| crystal | case | method | remark | result |
|---|---|---|---|---|
| wurtzite-structure GaN containing 16.7 at.% magnesium and 8.33 at.% niobium relative to total cations | fully relaxed, single Ga36Mg8Nb4N48 SQS | LDA | the same calculation in HSE06 missed its lab check | calculated E_gap (counting any defect levels) 1.53 eV |
| SiH2OC(CH3)(CHC(CH3)(O))* → SiHOC(CH3)(CHC(CH3)(O))* + H* on Mo(321) | - | rev-vdW-DF2 | this method missed its lab check | forward barrier Ea,fwd, referenced to the adsorbed reactant 0.14 eV |
| amorphous form of InGaZnO4 | O atom (bonded to 2 In and 2 Zn; 3.28 Å from the defect) at an O vacancy holding one H (charge +1; as H on metal; the missing O was bonded to 1 In and 3 Zn; nearest metals Zn at 1.9 Å, Zn at 2.0 Å, In at 2.0 Å, Zn at 2.8 Å and Zn at 3.3 Å) | r²SCAN | not checked against measurements; a learned potential made the glass; includes a lasting rearrangement of the glass; without the cell's charged background, about 0.2 eV higher per unit of positive charge; with the core hole its sign may differ | O 1s binding energy shift in the initial-state approximation, relative to the O mean in the pristine film 0.22 eV; change in the atom's initial-state O 1s binding energy on introducing the defect 0.07 eV |
| Hf_Al in RuAl(100) (Al termination, depth 2.8 Å) | - | RPBE on rescaled rev-vdW-DF2 geometries | the same calculation in rev-vdW-DF2 missed its lab check on pure metals | reaction energy ΔE for host + Hf(s) → Hf-substituted host + Al(s) -0.26 eV; ΔE_seg (this site minus the equivalent site at 5.8 Å depth) 0.11 eV |
| homogeneous gas reaction in which NbF5 and SiH2Cl2 swap ligands to yield NbHF4 and SiHCl2F | - | transition-state theory with Eckart tunneling on CCSD(T)//ωB97X-D3(BJ) | not checked against measurements; its basis overbinds saddles with such heavy atoms, so the barrier is probably too low | base-10 logarithm of the limiting high-pressure rate constant k∞ in cm³ molecule⁻¹ s⁻¹ at 100 °C -23.9; base-10 logarithm of the limiting high-pressure rate constant k∞ in cm³ molecule⁻¹ s⁻¹ at 200 °C -22.0; base-10 logarithm of the limiting high-pressure rate constant k∞ in cm³ molecule⁻¹ s⁻¹ at 300 °C -20.7; base-10 logarithm of the limiting high-pressure rate constant k∞ in cm³ molecule⁻¹ s⁻¹ at 400 °C -19.8 |
| T2-V5SiB2 | r2SCAN-relaxed structure | r2SCAN + Boltzmann transport with a constant mean free path | this method missed its lab check | 295 K ordinary Hall coeff. (low field, B along a, − for electrons, + for holes) 4.08 ×10⁻¹⁰ m³/C; low-field ordinary Hall coefficient RH at 295 K for B ∥ c 4.45 ×10⁻¹⁰ m³/C; ordinary Hall coefficient R0 in the weak-field limit at 295 K, averaged over directions (negative for electron-like carriers) 4.20 ×10⁻¹⁰ m³/C |
| dissociative electron ionisation of an isolated GeBr molecule into Ge⁺, neutral Br and 2 outgoing electrons | - | r2SCAN-D4//ωB97X-D3(BJ) | not checked against measurements | minimum energy thermochemically required for the reaction at 0 K 11.61 eV |
| aqueous cleavage of the Si-O bond of Si(OH)3-OH by OH⁻ | 3 additional explicit water molecules, 1 M etchant, associative mechanism | DLPNO-CCSD(T)/CBS//B3LYP-D4 plus ωB97M-V/SMD solvation | this method missed its lab check; the change with temperature is unreliable | log₁₀(k_TST/s⁻¹) per bond (80 °C, [etchant] = 1 M) 4.8 |